According to PBEsol, the (100) facet of palladium diselenide (Pa-3, No. 205) (12.4 Å film) has a mean distance to the nearest neighbour of 2.458 Å, a distance between the film's outermost nuclei of 10.84 Å and a shortest distance between two atoms of 2.399 Å.
At the LDA level, the (10-10) facet of 2H delafossite copper(I) gallium oxide (12.7 Å film) shows a mean distance to the nearest neighbour of 1.846 Å, a distance between the film's outermost nuclei of 11.82 Å and a shortest distance between two atoms of 1.806 Å.
According to PBE, a slab cut parallel to the (11-20) plane of molybdenum monophosphide (about 10 Å thick, with C for the outermost P) has a mean distance to the nearest neighbour of 2.285 Å, a height between the outermost atoms of 7.537 Å and a distance from a replaced site to the nearest atom of the rest of the film of 2.056 Å.
At the PBE level, the (111) facet of thallium hexachlorostannate (Fm-3m, No. 225) (5.9 Å film) shows a mean distance to the nearest neighbour of 2.645 Å, a distance between the film's outermost nuclei of 2.834 Å and a shortest distance between two atoms of 2.476 Å.
According to PBE, the (100) facet of CaPd2Ge2 (calcium palladium germanide) (I4/mmm, No. 139) (4.4 Å film) has a mean distance to the nearest neighbour of 2.567 Å, a distance between the film's outermost nuclei of 2.667 Å and a shortest distance between two atoms of 2.482 Å.
At the r2SCAN level, the (11-20) facet of CGe4Si3 (P3m1, No. 156) (7.5 Å film) shows a mean distance to the nearest neighbour of 2.197 Å, a distance between the film's outermost nuclei of 6.757 Å and a shortest distance between two atoms of 1.843 Å.
According to PBE, the (100) surface of Ga5As3Sb2 (C2) (4.7 Å film) has a mean distance to the nearest neighbour of 2.586 Å, a distance between the film's outermost nuclei of 4.149 Å and a shortest distance between two atoms of 2.501 Å.
According to LDA, the (11-20) facet of GaAlP2 (gallium aluminum phosphide) (P3m1, No. 156) (11.5 Å film) has a mean distance to the nearest neighbour of 2.316 Å, a distance between the film's outermost nuclei of 9.938 Å and a shortest distance between two atoms of 2.274 Å.
At the PBEsol level, the (10-10) facet of wurtzite aluminum monophosphide (16.7 Å film) shows a mean distance to the nearest neighbour of 2.342 Å, a distance between the film's outermost nuclei of 14.92 Å and a shortest distance between two atoms of 2.257 Å.
According to PBEsol, the (001) surface of Sc2InN3 (Immm) (9.6 Å film) has a mean distance to the nearest neighbour of 2.140 Å, a distance between the film's outermost nuclei of 8.052 Å and a shortest distance between two atoms of 2.110 Å.
At the PBE level, the (001) facet of γ-lithium iron dioxide (4.2 Å film) (remark: not the ground state) shows a mean distance to the nearest neighbour of 2.021 Å, a distance between the film's outermost nuclei of 2.310 Å and a shortest distance between two atoms of 2.020 Å.
At the PBE+D3(BJ) level, an ultrathin sheet of rhombohedral bismuth(III) iodide (3 layers) shows a mean distance to the nearest neighbour of 3.092 Å, a height between the outermost atoms of 17.44 Å and a mean spacing of the layers of 6.902 Å.
According to PBE+D3(BJ), a sheet of 1T-SnSe2 (P-3m1) (2 layers) has a mean distance to the nearest neighbour of 2.730 Å, a height between the outermost atoms of 9.194 Å and a mean spacing of the layers of 6.000 Å.
According to PBEsol, the (10-11) facet of trigonal tellurium (P3121, No. 152) (8.4 Å film) has a mean distance to the nearest neighbour of 2.755 Å, a distance between the film's outermost nuclei of 8.853 Å and a shortest distance between two atoms of 2.653 Å.
At the PBE+D3(BJ) level, an ultrathin sheet of BrGaS (Pmmn, No. 59) (1 layer) shows a mean distance to the nearest neighbour of 2.462 Å, a height between the outermost atoms of 5.613 Å, a lattice constant a of 3.541 Å and a lattice constant b of 5.009 Å.
At the PBEsol level, the (100) surface of PdNiGe2 (Pmn21) (7.0 Å film) shows a mean distance to the nearest neighbour of 2.362 Å, a distance between the film's outermost nuclei of 5.131 Å and a shortest distance between two atoms of 2.284 Å.
At the LDA level, the (10-10) facet of L11 CuNi (4.2 Å film) shows a mean distance to the nearest neighbour of 2.338 Å, a distance between the film's outermost nuclei of 3.247 Å and a shortest distance between two atoms of 2.314 Å.
At the PBE level, the (110) surface of L10 AuAg (P4/mmm) (6.2 Å film) shows a mean distance to the nearest neighbour of 2.903 Å and a distance between the film's outermost nuclei of 4.160 Å.
At the PBEsol level, the (11-20) facet of intermetallic AuAlSn2 (P-3m1, No. 164) (6.8 Å film) shows a mean distance to the nearest neighbour of 2.713 Å, a distance between the film's outermost nuclei of 4.765 Å and a shortest distance between two atoms of 2.582 Å.
At the PBE level, the (11-20) facet of HfZrSe4 (hafnium zirconium selenide) (R-3m, No. 166) (7.5 Å film) shows a mean distance to the nearest neighbour of 2.649 Å, a distance between the film's outermost nuclei of 5.391 Å and a shortest distance between two atoms of 2.626 Å.
According to PBE, the (001) facet of orthorhombic perovskite strontium tin oxide (Pnma, No. 62) (11.6 Å film) has a mean distance to the nearest neighbour of 2.146 Å, a distance between the film's outermost nuclei of 10.70 Å and a shortest distance between two atoms of 1.970 Å.
According to PBE, the (110) facet of L10 FeNi (P4/mmm, No. 123) (8.9 Å film) has a mean distance to the nearest neighbour of 2.479 Å, a distance between the film's outermost nuclei of 7.067 Å and a shortest distance between two atoms of 2.462 Å.
At the PBE level, the (010) facet of intermetallic CdIn (Cmmm, No. 65) (11.8 Å film) shows a mean distance to the nearest neighbour of 3.227 Å, a distance between the film's outermost nuclei of 9.812 Å and a shortest distance between two atoms of 3.207 Å.
According to PBEsol, the (11-20) facet of CHfNZr (R3m, No. 160) (8.1 Å film) has a mean distance to the nearest neighbour of 2.182 Å, a distance between the film's outermost nuclei of 6.456 Å and a shortest distance between two atoms of 2.113 Å.
According to PBE+D3(BJ), an ultrathin sheet of InGaSe2 (indium gallium selenide) (P-3m1, No. 164) (3 layers) has a mean distance to the nearest neighbour of 2.573 Å, a height between the outermost atoms of 21.54 Å and a mean spacing of the layers of 8.263 Å.
According to PBE, the (10-10) facet of zirconium(III) nitride (P63/mmc, No. 194) (8.3 Å film) has a mean distance to the nearest neighbour of 2.243 Å, a distance between the film's outermost nuclei of 6.919 Å and a shortest distance between two atoms of 2.207 Å.
At the PBEsol level, the (11-20) surface of CoNiSi4 (R-3m) (5.7 Å film) shows a mean distance to the nearest neighbour of 2.288 Å, a distance between the film's outermost nuclei of 3.820 Å and a shortest distance between two atoms of 2.270 Å.
According to PBE, the (001) surface of W2MoSi6 (Fmmm) (13.7 Å film) has a mean distance to the nearest neighbour of 2.555 Å, a distance between the film's outermost nuclei of 11.47 Å and a shortest distance between two atoms of 2.509 Å.
At the PBE+D3(BJ) level, an ultrathin sheet of Sb2Se2Te (R3m, No. 160) (2 layers) shows a mean distance to the nearest neighbour of 2.908 Å, a height between the outermost atoms of 16.58 Å and a mean spacing of the layers of 9.618 Å.
At the PBE level, the (0001) surface of Tl (P63/mmc) (13.9 Å film) (remark: doubtful) shows a mean distance to the nearest neighbour of 3.455 Å, a distance between the film's outermost nuclei of 11.04 Å and a shortest distance between two atoms of 3.427 Å.
At the PBEsol level, the (001) facet of clinoenstatite-type magnesium metagermanate (5.1 Å film) shows a mean distance to the nearest neighbour of 1.786 Å, a distance between the film's outermost nuclei of 4.405 Å and a shortest distance between two atoms of 1.681 Å.
According to PBE, the (100) facet of IrPtO4 (iridium platinum oxide) (P-421m, No. 113) (4.6 Å film) has a mean distance to the nearest neighbour of 1.953 Å, a distance between the film's outermost nuclei of 4.240 Å and a shortest distance between two atoms of 1.923 Å.